Computed values

With HSE06, we obtain for Pb(OH)2 (lead hydroxide) [#164] a calculated least direct gap of 4.23 eV.
With r2SCAN+D4, we obtain for NbBO4 [#141] a density of 5.26 g/cm³ and an energy above competing phases of -61 meV/atom. As measured, it has a density of 5.27 g/cm³ (zircon type, X-ray density).
With r²SCAN, we obtain for AcCo2As2 [I4/mmm] (remark: the magnetic order is undecided) a largest atomic moment of 1.00 μB, a magnetisation of 0.25 T, a size of the spin polarisation at Fermi level of 14 % and a lead of parallel spins over the best other order of 2 meV per magnetic atom.
With HSE (33% exact exchange) defect energies in mass action, we obtain for a crystal of ZnTe grown under hydrogen at 10^0 bar, anion share 0.2 and a temperature of 1000 °C, with arsenic doping of 10^19.3 per cm³ a log10 of the holes per cm³ of 19.29, a log10 of the solubility per cm³ of 19.83 and a supersaturation of -0.254 eV.
With LDA, we obtain for Zr on nitride planes Al·Al·Al·Al·Al·Ga·Ga·Ga·Ga·Ga on GaN at +0.5% strain (remark: planes in order from the GaN) a sheet density of 11.8 10¹²/cm², a mean barrier height of 1.20 eV, a least buckling of a nitride plane of 0.54 Å, a depth of the electron gas of 13.5 Å and a subband splitting of 0.298 eV.
With DD-r2SCANH with spin-orbit coupling, we obtain for Ba2P2O7 (barium pyrophosphate) [#15] a calculated band gap of 9.15 eV.
With r2SCAN (Freysoldt), we obtain for vacancy (CN = 4 site) neighboring Hf and Mg (Y2O3 host, Δμ(O) = −2 eV) a depth of the first electron of 2.04 eV, a correlation energy U of 0.851 eV and a binding energy of 0.930 eV.
With r²SCAN, we obtain for the BaPtSi3 (100) surface [#107] a surface energy of 0.85 J/m².